First-principles data

We ran r2SCAN on Sc5Mg4Rh (P4/mmm) and found that its nearest-neighbour Sc–Rh distance is 2.81 Å and its nearest-neighbour Sc–Mg distance is 3.12 Å.
When InTiTe2 (P-3m1, #164) is calculated with r2SCAN+rVV10, the nearest-neighbour Ti–Te distance is 2.81 Å and the nearest-neighbour In–Te distance is 3.39 Å.
We ran r2SCAN+U on LiIn2NpBr6 (P21/c) and found that its nearest-neighbour Li–Br distance is 2.75 Å, its nearest-neighbour Np–Br distance is 2.90 Å and its nearest-neighbour In–Br distance is 3.28 Å.
When Tl3U3HfS8 (R-3m) is calculated with r2SCAN+rVV10, the nearest-neighbour Hf–S distance is 2.58 Å, the nearest-neighbour U–S distance is 2.78 Å and the nearest-neighbour Tl–S distance is 3.18 Å.
When PbP2O7 (P2_1, #4) is calculated with r2SCAN, the nearest-neighbour P–O distance is 1.51 Å and the nearest-neighbour Pb–O distance is 2.13 Å.
When V3Mo3Ge2 (R32, #155) is calculated with r2SCAN, the nearest-neighbour V–Mo distance is 2.41 Å and the nearest-neighbour V–Ge distance is 2.66 Å.
We ran r2SCAN on Sc3Fe (Pnma, #62) and found that its nearest-neighbour Sc–Fe distance is 2.58 Å.
When CsK2BP2 (C2/c, #15) is calculated with r2SCAN+rVV10, the nearest-neighbour B–P distance is 1.77 Å, the nearest-neighbour K–B distance is 3.11 Å and the nearest-neighbour Cs–B distance is 3.40 Å.